Q: What does DFT (PBEsol) give for TlHfS<sub>2</sub>Cl (P2<sub>1</sub>/m)?
A: The elastic Debye temperature is 157.9 K.

Task: estimate the PET-OMat-S (machine-learned potential) result for the Zr-Ni-Cu-Al compound ZrNiCuAl (P-3m1).
Answer: elastic Debye temperature 411.5 K

Q: What does DFT (PBEsol) give for Ga<sub>7</sub>AlN<sub>5</sub>As<sub>3</sub> (P3m1)?
A: The elastic Debye temperature is 402.5 K.

Q: What does DFT (PBEsol) give for the Ti-Nb-W-Al compound TiNbWAl (P4mm)?
A: The elastic Debye temperature is 381.8 K.

Task: estimate the DFT (PBEsol) result for Ba<sub>4</sub>N<sub>2</sub>ClI (R-3m).
Answer: elastic Debye temperature 205.2 K

Q: What does DFT (PBEsol) give for CsK<sub>4</sub>Cl<sub>5</sub> (cesium potassium chloride) (Immm)?
A: The elastic Debye temperature is 200.7 K.

Task: estimate the DFT (PBEsol) result for Zr2PdSi2 (Immm).
Answer: elastic Debye temperature 490.3 K

Task: estimate the PET-OMAD-S (machine-learned potential) result for GaAl<sub>3</sub>Sb<sub>4</sub> (gallium aluminum antimonide) (Cm).
Answer: elastic Debye temperature 259.5 K